Calculated properties

Formula, System, Method, Remark, Result
"α-Al2O3(0001) slab with O exchanged for 2 Cl at a density of 2.9 per nm², starting from the clean surface", "recoil ejection of AlCl from the surface, kick along the outward normal to the group fragment of 1 Al and 1 Cl as a whole, which has 2 Al-O and 2 Al-Cl bonds to the surface and whose Al lies 1.64 Å below the highest atom, 1.37 nm² cell at 0 K", RPBE on r2SCAN geometries, not checked against measurements, frozen-atom removal energy (to take neutral fragment of 1 Al and 1 Cl far away with every atom frozen) 8.28 eV
"(-111) surface of monoclinic HfO2, hydroxylated with 2.3 terminal and 2.3 bridging OH groups per nm², after exchange of OH for Br at 0.8 per nm²", "recoil ejection of Br from the surface, Br recoil perpendicular to and away from the surface, outermost site, 3 Br–Hf surface bonds, cell area 1.31 nm², 0 K", r2SCAN, not checked against measurements, single-point removal energy of neutral Br with no geometry optimization 5.07 eV
"F-modified TiN(100) (N → 3 F, 1.4 per nm²), initially bare", "recoil ejection of TiF2 from the surface, whole-group outward normal kick of TiF2 (shared ligands counted), surface bonds 4 Ti-N + 4 F-Ti, Ti depth 1.79 Å below the highest atom, 0.71 nm² cell at 0 K", r2SCAN+rVV10 on r2SCAN geometries, not checked against measurements, ΔE for removal of neutral TiF2 to infinity (all atoms frozen) 9.56 eV